DFT results

the reaction AlH(Cp)* → AlH* + (Cp)* on Al-terminated Ni2Al3(10-11) | RPBE//rev-vdW-DF2 (remark: this method puts whole depositions too far uphill) | reaction energy with each species adsorbed separately -0.62 eV
(110)-oriented InP with a clean surface, etch step *In + *PH2 + HBr(g) → *In-Br + PH3(g) (HBr turning PH2 into PH3; once the site has reacted with 2 HBr), 1.47 nm² supercell | HSE06-D3(BJ)//r2SCAN+rVV10 (remark: not checked against measurements; other bonds change too; the reference surface relaxed to a lower form) | ΔE (separated reactants → separated products, best site) -0.90 eV
the reaction CHCHCCHCH* → CHCHCCHC* + H* on Ir(100) | r2SCAN+rVV10//rev-vdW-DF2 (remark: not checked against measurements) | reaction energy with each species adsorbed separately 0.37 eV
CH3CH2I* → CH2CH2I* + H* on Cp-precovered Mo(110) (2.3 Cp/nm²), supercell area of 1.75 nm² | optB88-vdW//rev-vdW-DF2 (remark: not checked against measurements; an adsorbed state may be short-lived) | reaction energy with each species adsorbed separately 0.13 eV
CH3OH* → CH2OH* + H* on Ru(0001) already carrying 5.9 × 10¹⁴ CH3/cm², supercell area of 1.02 nm² | rev-vdW-DF2 (remark: not checked against measurements) | reaction energy with each species adsorbed separately -0.27 eV
CH3CCHC(CH2)O* dissociation to CH2CCHC(CH2)O* and H* on NiSi(010) with mixed Ni/Si termination (indexed with b < a < c) | rev-vdW-DF2 (remark: not checked against measurements) | reaction energy with each species adsorbed separately 0.04 eV
GeSe2 in the amorphous state, reaction Ge-Se + H2O → Ge-OH + H-Se of one molecule with one Ge-Se bond, site-averaged over 3 representative bonds | PBE0-D3(BJ) on r2SCAN+rVV10 geometries (remark: the same calculation in r2SCAN+rVV10 missed its lab check on reaction energies; a learned potential made the glass) | energy change on reaction, starting from the free gas and the gas-free glass (negative when favoured) 0.50 eV
reaction Al(N(CH3)2)Cl* → Al(N(CH3)2)* + Cl* on Al/Cu-terminated θ-CuAl2(101) | optB88-vdW//rev-vdW-DF2 (remark: this method puts whole depositions too far uphill) | reaction energy with each species adsorbed separately 0.32 eV
otherwise hydrogen-terminated AlN(0001) 2×2 surface with nitrogen adatoms, reaction OH* + H* → H2O(g) (recombinative desorption) at an adatom and the nearest rest atom (N-H and Al-OH), 1.00 nm² supercell | ωB97M-V//r2SCAN+rVV10 (remark: not checked against measurements; other bonds change too) | net reaction energy to the desorbed, separated products 4.35 eV | energy change of reaction up to the adsorbed products 1.68 eV | energy of desorption of the gaseous product 2.67 eV
low-density a-SiO2, reaction Si-O + HCl → Si-Cl + H-O of one molecule with one Si-O bond, for cleavage of one 1.62 Å bond selected for a low transition-state energy, where the attacked Si has 4 O neighbors and the departing O has 2 Si neighbors, with an Si–O–Si angle of 129° | rev-vdW-DF2 on r2SCAN+rVV10 geometries (remark: the same calculation in r2SCAN+rVV10 missed its lab check on reaction energies; the glass is a bond-switching model; the attacked bond doesn't fully break) | energy change on reaction, starting from the free gas and the gas-free glass (negative when favoured) 0.43 eV
reaction Cu(dmap)2* → Cu(CH3N(CH3)CH2C(CH3)O)(dmap)* + H* on Al/Cu-terminated η2-CuAl(001) (axes b < c < a), dmap: 1-dimethylamino-2-propoxide | rev-vdW-DF2 (remark: this method puts whole depositions too far uphill) | reaction energy with each species adsorbed separately 0.67 eV
Hf2Si2O5N2 in the amorphous state, reaction Si-O + HCl → Si-Cl + H-O of one molecule with one Si-O bond, for one 1.7 Å bond taken as typical, between an attacked Si with 3 O and 1 N nearest neighbours and a leaving O with 2 Si and 1 Hf at 121° and 127° to the bond | r2SCAN+rVV10 (remark: this method missed its lab check on reaction energies; a learned potential made the glass; other bonds change too; the search is unsure in glasses with a metal; the molecule splits at another bond first) | energy change on reaction, starting from the free gas and the gas-free glass (negative when favoured) 2.88 eV
reaction Co(tmeda)Cl2* → Co(tmeda)Cl* + Cl* on Co(0001), tmeda: tetramethylethylenediamine | rev-vdW-DF2 (remark: this method puts whole depositions too far uphill; a bond is so stretched that an adsorbate may be little more than its pieces; a pose with a barely broken bond is lower) | reaction energy with each species adsorbed separately -0.07 eV
reaction Hf(cyclo[CCHCHCHCH])(CH3)2(Cp)* → Hf(CH3)2(Cp)* + cyclo[CCHCHCHCH]* on Hf/N-terminated HfN(100) | RPBE//rev-vdW-DF2 (remark: this method puts whole depositions too far uphill) | reaction energy with each species adsorbed separately 0.12 eV
porous organosilicate glass (SiCOH) with a CH3:Si ratio of 2:3 (Si27C18O45H54 model), reaction Si-CH3 + CH3OH → Si-OCH3 + CH4 of one molecule with one Si-CH3 bond, a single 1.84 Å bond, picked for its low TS energy, between the attacked Si (bound to 3 O, 1 C) and the leaving C (bound to 3 H, 1 Si, angles to the bond 111°, 111°, 112°) | r2SCAN+rVV10 (remark: this method missed its lab check on reaction energies; the glass is a bond-switching model) | net reaction energy (zero at infinitely separated molecule and glass, byproduct evolved as free gas, exothermic negative) -1.28 eV
the reaction Ni(tmeda)Cl2* + Al(CH3)2Cl* → Ni(tmeda)Cl* + Al(CH3)2Cl2* on Al-terminated NiAl(100), tmeda: tetramethylethylenediamine | rev-vdW-DF2 (remark: this method puts whole depositions too far uphill) | reaction energy with each species adsorbed separately 0.20 eV
fluorinated hexagonal wurtzite (P6_3mc) ZnO(10-10) with 11.9 F/nm², ligand transfer F* + PCl3 → Cl* + PFCl2, which hands Cl to a top Zn atom (originally bonded to 4 F and 1 O), 1.34 nm² supercell | HSE06-D3(BJ)//r2SCAN+rVV10 (remark: not checked against measurements; the product has a lower form; the surface is metastable, as it has a lower form) | reaction energy at infinite separation of both reactants and products 0.05 eV | ΔE_des of the gaseous product 0.67 eV
scission of RuCl* into Ru* and Cl* on a RuAl(110) surface exposing both Al and Ru | optB88-vdW//rev-vdW-DF2 (remark: this method puts whole depositions too far uphill) | reaction energy with each species adsorbed separately 0.29 eV
amorphous Al3O3N, reaction Al-N + H2 → Al-H + H-N of one molecule with one Al-N bond, at one 1.92 Å bond picked for a low transition state, with the attacked Al bonded to 1 O and 3 N, and the leaving N to 4 Al at angles of 101°, 106° and 133° to the bond | r2SCAN on r2SCAN+rVV10 geometries (remark: the same calculation in r2SCAN+rVV10 missed its lab check on reaction energies; a learned potential made the glass; other bonds change too; the search is unsure in glasses with a metal) | energy change on reaction, starting from the free gas and the gas-free glass (negative when favoured) 0.59 eV
decomposition of surface-bound SiH2Cl2 to surface-bound SiHCl2 and H on Si-terminated PtSi(011) (b < a < c) bearing an Pt precoverage of 17.7 per nm², supercell area of 1.58 nm² | optB88-vdW//rev-vdW-DF2 (remark: not checked against measurements; an adsorbed state may be short-lived; it may split as it lands) | reaction energy with each species adsorbed separately -1.17 eV
fluorine-passivated α-Al2O3(0001) with 15.3 fluorine atoms per nm², ligand transfer F* + AlCl(CH3)2 → CH3* + AlFCl(CH3), which hands CH3 to a top Al atom (originally bonded to 3 O and 3 F; already with 1 CH3 in place of as many F), 1.37 nm² supercell | HSE06-D3(BJ)//r2SCAN+rVV10 (remark: not checked against measurements; a surface atom is also pulled from its site; other bonds change too) | energy of reaction from the isolated reactants to the adsorbed products, without desorption 0.40 eV
reaction CO* → C* + O* on Si/Ti-terminated C54-TiSi2(131) (axes a < b < c) | rev-vdW-DF2 (remark: not checked against measurements; the surface itself rearranges) | reaction energy with each species adsorbed separately -1.03 eV
amorphous As2Se3, reaction Se-Se + HCl → Se-Cl + H-Se of one molecule with one Se-Se bond, lowest found in a search over such bonds | r2SCAN+rVV10 (remark: this method missed its lab check on reaction energies; a learned potential made the glass; includes a settling of the glass itself) | energy change on reaction, starting from the free gas and the gas-free glass (negative when favoured) 0.22 eV
hydroxylated m-HfO2(-111) surface with 2.3 nm⁻² terminal OH, 2.3 nm⁻² bridging OH and 2.3 nm⁻² H2O, reaction O-H* + Si2Cl6 → O-Si(SiCl3)Cl2* + HCl (first ligand exchange; SiCl3 = trichlorosilyl), cell area 1.31 nm² | rev-vdW-DF2//r2SCAN+rVV10 (remark: not checked against measurements) | energy of the separated products relative to the separated reactants for the best site identified -0.74 eV